Calculated properties

Within r2SCAN ΔSCF on r2SCAN+rVV10 geometries, a C atom (bonded to 3 H and C; one of 2 alike) of intact adsorbed acetone on clean (110) surface of RuAl (adsorbate coverage of 1.00 per nm²) (remark: not checked against measurements) is found to have a core-level C 1s binding-energy shift (relative to C bonded to 3 H and C in gaseous acetone, after adding the adsorbate-free surface's work function) of -1.85 eV, an initial-state part of the C 1s shift (relative to C bonded to 3 H and C in gaseous acetone, after adding the adsorbate-free surface's work function) of 0.78 eV and a final-state (screening) part of the C 1s shift (relative to C bonded to 3 H and C in gaseous acetone, after adding the adsorbate-free surface's work function) of -2.63 eV.
the electron-capture-induced dissociation of vapor-phase Rh(NO) into NO and Rh⁻ was studied in CCSD(T)//ωB97X-D3(BJ) (remark: not checked against measurements; some of this molecule's thresholds have a large triples correction; an atom's spin-orbit lowering may be too small), where its thermochemical threshold energy at 0 K equals 1.65 eV.
a polar Pca2_1 Hf0.5Zr0.5O2(001) slab between two VN(110) electrodes held at the same potential (8 cation planes thick, ordered alloy, rock-salt VN strained to fit the film, single domain, polarization counted from cubic fluorite) was studied in r2SCAN+rVV10 (remark: not checked against measurements; the electrode is strained by up to 6.4%; an electrode reconstructed; an interface reacted), where its out-of-plane zero-field polarization of the structure in the film's middle (counted from cubic fluorite) equals 52.4 μC/cm², its electric displacement field in the film's middle equals 51.6 μC/cm² and its out-of-plane strain in the film's middle (relative to the bulk at the same in-plane lattice) equals -0.1 %.
Within PBEsol + dilute-defect thermodynamics with r2SCAN vibrations, aluminum on the titanium site in Al2Ti (Cmmm) (with b the longer of the a and b axes) (remark: not checked against measurements) is found to have a log10 of the equilibrium concentration per lattice site at 400 °C (stoichiometric crystal) of -8.1, a log10 of the equilibrium concentration per lattice site at 400 °C (0.2 at.% excess Al) of -2.7 and a log10 of the equilibrium concentration per lattice site at 400 °C (0.2 at.% excess Ti) of -13.6.
A substitutional beryllium impurity at the silicon site in α-quartz silicon(IV) oxide (M_tot = 1 μ_B at q = -1, M_tot = 0 μ_B at q = -2) was studied in HSE06 (remark: such values missed their lab check), where its emission width at 0 K (electron capture at charge -1) equals 0.70 eV and its emission width at 0 K (hole capture at charge -2) equals 0.50 eV.
Within r2SCAN, InGaZnO4 (R3m) with F on 1.56% of the O sites (7.7×10²⁰ cm⁻³) (crystal with Ga and Zn in separate layers, periodic array of neutral dopants, site beside 1 Ga and 3 Zn, at the undoped r2SCAN lattice, site symmetry 3m, no spin-orbit coupling) (remark: not checked against measurements; another form is close in energy, and other methods may prefer it) is found to have a Fermi level above the conduction band edge of 0.995 eV.
A pair made of hydrogen at an interstitial site and hydrogen at an interstitial site in wurtzite aluminium nitride (energetically preferred configuration in each charge state) was studied in HSE06 (remark: the pair may not be bound; not checked against measurements), where its transition level above the valence band top at a hydrostatic volume change of -1.5% (+2/0) equals 2.253 eV, its transition level above the valence band top at a hydrostatic volume change of +1.5% (+2/0) equals 2.343 eV, its transition level above the valence band top at -2% biaxial strain in the (001) plane (+2/0) equals 2.370 eV, its transition level above the valence band top at +2% biaxial strain in the (001) plane (+2/0) equals 2.205 eV, its transition level above the valence band top at -1% strain under uniaxial stress along [100] in the most favourable orientation (+2/0) equals 2.321 eV and its transition level above the valence band top at +1% strain under uniaxial stress along [100] in the most favourable orientation (+2/0) equals 2.289 eV.
Y-doped wurtzite AlN with Y on 8.33% of cation sites, filling adjacent (0001) planes one after another (no external stress, supercell composition Al44Y4N48) was studied in r2SCAN, where its longitudinal sound speed along c at open circuit equals 10.12 km/s.
Within RPBE on r2SCAN+rVV10 geometries, isolated Na atom on defective free-standing ML InSe (one V_Se, upper face) (remark: not checked against measurements) is found to have a barrier to pass through the sheet from where it lands (from above) of 2.08 eV and a barrier to pass through the sheet from where it lands (from below) of 2.35 eV.
carbon on oxygen's site in a stack of monoclinic HfO2(010) sandwiched between TiN(001) electrodes (interface #1, 2.2 Å from the electrode's outermost atomic layer, first shell of 3 Hf and 1 Ti, 9.4×10¹³/cm²) was studied in r2SCAN (remark: one site in one model; includes another atom's leaving its site; includes a wider rearrangement of the stack; only its sign was checked against measurements), where its shift of the electron barrier (positive if the effective work function rises) equals 0.13 eV.
Within HSE06 on r2SCAN geometries, an O atom (bonded to 1 In and 2 Ga; 3.94 Å from the defect) at an O vacancy (charge +2; the missing O was bonded to 1 Ga and 3 Zn; nearest metals Zn at 2.2 Å, Zn at 2.4 Å, Ga at 2.7 Å, Zn at 2.9 Å and In at 3.5 Å) in amorphous In-Ga-Zn oxide (In:Ga:Zn = 1:2:1) (remark: such values missed their lab check; a learned potential made the glass) is found to have a quadrupole coupling C_Q of ¹⁷O of 4.50 MHz.
Within r2SCAN (VASP), substitutional Ti solute on the Al site at a coherent (111) twin boundary in Al (aluminium) (Fm-3m) (remark: not checked against measurements; the reference site may not be converged) is found to have a segregation energy (on the site nearest the fault plane, negative if bound) of -0.003 eV.
Within PBEsol ΔSCF on HSE06 geometries, a Si atom (bonded to 4 C at 1.81 to 1.94 Å; bonded to the added C; 3.3 Å into the 4H-SiC from the interface at the Si face (0001) of 4H-SiC) at interstitial C (charge 0; spin moment 2 μB; 4.2 Å into the 4H-SiC from the interface at the Si face (0001) of 4H-SiC) in a stack of SiO2 on the polar faces of 4H-SiC (remark: atoms' shifts narrowly missed their lab check; one small model of the interface; the frozen core made Si's shifts 12% too large in test molecules) is found to have an initial-state part of the Si 2p shift (relative to the mean line inside the 4H-SiC without the defect) of -0.11 eV and a final-state (screening) part of the Si 2p shift (relative to the mean line inside the 4H-SiC without the defect) of -0.04 eV.
Within TASK, a near-interface Ge vacancy in a pseudomorphic Si0.75Ge0.25/Si(001) heterostructure (7.6 Å into Si0.75Ge0.25 from interface no. 1, site having 2 Ge and 2 Si atoms as bonding partners) (remark: one site in one model; one charge is only metastable; the same calculation in HSE06 missed its lab check) is found to have a transition level above valence band of Si0.75Ge0.25 (+2/+1) of -0.32 eV and a transition level above valence band of Si0.75Ge0.25 (+1/0) of -0.21 eV.
a single Cd adatom on freestanding graphene with a divacancy passivated by 4 H atoms, one per edge atom was studied in HSE06+rVV10 on r2SCAN+rVV10 geometries (remark: the same calculation in r2SCAN+rVV10 missed its lab check), where its binding energy (at its deepest site, against the free atom, positive if bound) equals 0.21 eV, its energy relative to the free atom (at the transition state for passing through) equals 3.84 eV, its energy relative to an adatom on the pristine sheet (at its deepest site) equals -0.03 eV and its energy relative to an adatom on the pristine sheet (at the transition state for passing through) equals 4.01 eV.
An O atom (bonded to 3 In and 2 Zn; 2.66 Å from the defect) at interstitial H (charge -1; as H on metal; nearest metals In at 1.8 Å, In at 2.5 Å, In at 2.9 Å, In at 3.2 Å and Zn at 3.3 Å) in a-In–Ga–Zn–O with cation ratio In:Ga:Zn = 2:1:3 was studied in r2SCAN (remark: such values missed their lab check; a learned potential made the glass; usually not the lowest form at this charge), where its quadrupole coupling C_Q of ¹⁷O equals 1.41 MHz and its field-gradient asymmetry η equals 0.76.
Within r2SCAN, a Zn atom (bonded to 4 O; 3.74 Å from the defect) at interstitial H (charge -1; as a hydroxyl; nearest metals Zn at 2.3 Å, Zn at 2.5 Å, Zn at 2.6 Å, In at 2.7 Å and Zn at 3.0 Å) in amorphous In-Zn-O with In:Zn = 1:3 (remark: such values missed their lab check; a learned potential made the glass; it may ionize in a larger cell; metals trap two of the electrons, and in HSE06 such forms are almost never as stable as charge +1) is found to have a quadrupole coupling C_Q of ⁶⁷Zn of -18.6 MHz and a field-gradient asymmetry η of 0.55.
the third intermediate in the aqueous cleavage of the Si-N bond of Si(OH)3-NH2 (a cluster model of silicon nitride) by NH2O⁻ (3 further explicit waters, etchant at 1 mol/L, associative path; at this point: adduct) was studied in B3LYP-D4/C-PCM, where its Si-N distance (bond to the leaving group) equals 2.034 Å.
the reaction AlI4* → AlI3* + I* on Al-terminated γ-TiAl(110) was studied in rev-vdW-DF2 (remark: a reactant or product has no intact minimum), where its Al-I distance in the transition state (breaking bond) equals 3.23 Å, its magnitude of the transition state's imaginary frequency (rigid slab) equals 31 cm-1, its net Bader charge on the adsorbate in the transition state equals -1.86 e and its zero-point correction to the forward barrier equals 0.00 eV.
Within HSE06 on r2SCAN geometries, a Zn atom (bonded to 4 O; 2.39 Å from the defect) at interstitial H (charge +1; as a hydroxyl; nearest metals Zn at 2.4 Å, Ga at 2.5 Å, Ga at 2.6 Å, In at 2.8 Å and In at 3.0 Å) in low-density amorphous InGaZnO4 (4.75 g/cm³) (remark: such values missed their lab check; a learned potential made the glass; includes a lasting rearrangement of the glass) is found to have a quadrupole coupling C_Q of ⁶⁷Zn of 28.6 MHz.
Within RPBE + transition-state theory with a kT/h prefactor, vacant O site near the boundary between non-crystalline SiO2 and non-crystalline InGaZnO4 (model 2) (5.4 Å into the amorphous SiO2 from interface 1, total charge 0, reaction: Si-Si + H2O → Si-OH + H-Si) (remark: one path at one site in one model; may include a change elsewhere in the stack; not checked against measurements) is found to have a log10 of the zero-point-corrected forward rate per second (at 125 °C) of -12.8, a log10 of the zero-point-corrected forward rate per second (at 400 °C) of -2.1, a log10 of the zero-point-corrected reverse rate per second (at 125 °C) of -11.0 and a log10 of the zero-point-corrected reverse rate per second (at 400 °C) of -1.0.
Within rev-vdW-DF2, (CH3)3CNH2 on Si-terminated tetragonal WSi2(112) is found to have a shortest bond from adsorbate N to surface Si of 2.00 Å, a C-C bond length within the adsorbate of 1.53 Å and a C-N bond length within the adsorbate of 1.52 Å.
The reaction O-H* + Ru(tmm)(CO)3 → O-Ru(CO)3(tmm·H)* (Ru(tmm)(CO)3 = tricarbonyl(trimethylenemethane)ruthenium) at a full inhibitor layer of butylphosphonic acid (bound by BuPO3H2 + OH* → PC4H10O3* + H2O; 5.4 per nm²) on amorphous Al2O3 with 7.2 OH/nm² (lateral cell area: 1.11 nm²) was studied in optB88-vdW//r2SCAN+rVV10 (remark: not checked against measurements; a structure isn't fully relaxed; from a constrained structure, not a true saddle; one patch of a glass that a learned potential made; the reference layer relaxed to a lower form; the slab has a lower form), where its transition-state energy (relative to the separated reactants) equals 13.25 eV, its activation barrier (from the adsorbed state) equals 14.00 eV and its shift of the transition-state energy by the inhibitor (inhibited less uninhibited surface, each at its best site) equals 12.86 eV.
Within PBE0-D3(BJ), gaseous [GaMe2(SMe)]2 is found to have a dipole moment of 2.61 D, a HOMO energy of -7.02 eV, a calculated HOMO-LUMO gap of 6.48 eV, a zero-point energy of 587.2 kJ/mol, a standard entropy at 298 K of 603 J/(mol K) and a harmonic wavenumber of the strongest infrared band of 767 cm-1.
a shorted capacitor of polar (Pca21) Hf0.5Zr0.5O2 (001) between Mo(110) electrodes (10 cation planes thick, ordered alloy, bcc Mo strained to fit the film, abrupt single-domain model, polarization counted from cubic fluorite, at the interface that the polarization points away from) was studied in r2SCAN+rVV10 (remark: not checked against measurements), where its distance from the film's outermost cations to the electrode's first plane equals 2.78 Å, its buckling of the electrode's first plane equals 0.27 Å, its Bader charge of the nearer half of the electrode equals 3.06 e/nm², its mean Bader charge of the film's outermost O equals -1.25 e and its greatest height of the film's O beyond its outermost cations equals 1.47 Å.
Within LAK + Boltzmann transport with a constant mean free path, gamma-molybdenum monocarbide (after r2SCAN structural relaxation) (remark: the same calculation in r2SCAN missed its lab check) is found to have an ordinary weak-field Hall coefficient at 295 K (negative if electron-like) (field along a) of 4.47 ×10⁻¹⁰ m³/C, an ordinary weak-field Hall coefficient at 295 K (negative if electron-like) (field along c) of 6.03 ×10⁻¹⁰ m³/C and an ordinary weak-field Hall coefficient at 295 K (negative if electron-like) (averaged over directions) of 4.99 ×10⁻¹⁰ m³/C.
Within ωB97M-V/SMD//B3LYP-D4, the aqueous oxidation of the Si-Si bond of SiH2(OH)-SiH2PH2 (a cluster model of phosphorus-doped silicon) by peracetic acid (3 further explicit waters, etchant at 1 mol/L, multistep oxidation) (remark: this method missed its lab check) is found to have a Gibbs energy of the reactant complex relative to the separated reactants (25 °C) of 16.7 kJ/mol, a Gibbs energy of the intermediate relative to the separated reactants (adduct, 25 °C) of 74.2 kJ/mol, a Gibbs energy of the second transition state relative to the separated reactants (Si-O forms, Si-Si breaks and O-O breaks, 25 °C) of 83.7 kJ/mol and a Gibbs energy of the product complex relative to the separated reactants (25 °C) of -525.2 kJ/mol.
the gas-phase reaction [ZnH(OMe)]2 → 2 ZnH(OMe) was studied in a collision-limit estimate on r2SCAN-D4//PBE0-D3(BJ) (remark: not checked against measurements), where its log10 of an upper bound on the high-pressure rate constant in s⁻¹ (200 °C) equals -1.0, its log10 of an upper bound on the high-pressure rate constant in s⁻¹ (300 °C) equals 2.2 and its log10 of an upper bound on the high-pressure rate constant in s⁻¹ (400 °C) equals 4.4.
Zr-substituted perovskite SrTiO3 (1 Zr on Ti sites per 4 formula units) (epitaxial (111) film, misfit strain +2%, P1 symmetry, a ≤ b ≤ c in pseudocubic notation) was studied in LDA (remark: the same calculation in PBEsol on the r2SCAN+rVV10 structure missed its lab check; for one orientation of the dopants), where its optical permittivity along a equals 5.61, its optical permittivity along b equals 5.64 and its optical permittivity along c equals 5.50.
Within HSE06, aluminum at an interstitial site in zinc-blende ZnTe (remark: a lower state may be missing; the guest may have taken a host atom's site; this method missed its lab check on levels) is found to have an emission width at 300 K (electron capture at charge +2) of 0.31 eV.
RuO4 adsorbed on Cu2O(100) with 5.6 bridging OH/nm² (model of native copper oxide) (lateral cell area: 1.43 nm²) was studied in rev-vdW-DF2//r2SCAN+rVV10 (remark: not checked against measurements; an electron probably moves on adsorption; its electronic state is in doubt), where its molecular adsorption energy (negative if bound) equals -1.49 eV.
H2S/hexagonal La2O3(0001) (clean) (coverage 0.83 per nm², reacted: split into SH (on La) and H (on O), 1 S-H bond opened) was studied in rev-vdW-DF2//r2SCAN+rVV10 (remark: not checked against measurements; other products may be lower), where its reactive adsorption energy from the gas (negative if exothermic) equals -1.08 eV.